{"formula": "the transition state of the gas-phase ligand exchange PtF6 + SiH3N(CH3)2 → Pt(N(CH3)2)F5 + SiH3F", "case": "triplet path, step 2 of 2", "xc": "ωB97X-D3(BJ)", "Si–F distance (bond formed in the reaction) [Å]": 1.68, "Mayer bond order (MBO) of the Si–F bond created during the reaction": 0.79}
{"formula": "post-reaction complex of the ligand exchange InF3 + SiCl(CH3)3 → InClF2 + SiF(CH3)3 in the gas phase", "case": "singlet", "xc": "ωB97X-D3(BJ)", "Si–F distance (bond formed in the reaction) [Å]": 1.69, "Mayer bond order (MBO) of the Si–F bond created during the reaction": 0.77}